Computed values

With GW (G0W0@r2SCAN), we obtain for cation-ordered rock-salt Li₃NbO₄ a theoretical smallest direct gap of 6.44 eV, a quasi-particle pole strength at the valence band top of 0.77, a Z_CBM of 0.81, a theoretical energy gap including spin-orbit interaction of 6.41 eV and a theoretical minimum direct band gap with spin-orbit coupling of 6.43 eV.